{"compound": "CdMgRb2F6", "space_group": "Fm-3m", "system": "Zn-for-Cd substitution, 1 in 4", "method": "PBEsol", "substitution energy E_sub [eV]": -0.34}
{"compound": "CoTa2", "space_group": "I4/mcm", "system": "Pd-for-Co substitution, 1 in 8", "method": "BEEF-vdW", "remark": "doubtful: the average over energy may be far from the value at the Fermi level itself, and can even change the other way", "electronic density of states near the Fermi level (within about 0.4 eV) [states/eV per atom]": 0.931}
{"compound": "CoLiNa2H6", "space_group": "Fm-3m", "method": "PBEsol", "V/N [Å^3/atom]": 8.5}
{"compound": "W4BaO12", "space_group": "Im-3m", "system": "Ti-for-W substitution, 1 in 8", "method": "HSE06", "electronic density of states near the Fermi level (within about 0.4 eV) [states/eV per atom]": 0.103}
{"compound": "IrBaO2", "space_group": "Cmcm", "method": "HSE06", "remark": "doubtful: it includes the strain energy of another functional's geometry", "E_f [eV atom⁻¹]": -1.61}
{"compound": "Ga2AlZn3Au3Ti3", "space_group": "P-1", "method": "PET-OMAD-S (machine-learned potential)", "aggregate shear-wave velocity V_S [km s⁻¹]": 2.194, "Debye temperature Θ_D from the average sound velocity [K]": 294.7}
{"compound": "RhSrAs", "space_group": "P63/mmc", "system": "neutral As self-interstitial, 24-atom cell, from the pure elements", "method": "r2SCAN", "energy of formation [eV]": 0.35}
{"compound": "Pt2CoRh6", "space_group": "C2/m", "method": "r2SCAN", "closest atom–atom distance [Å]": 2.655}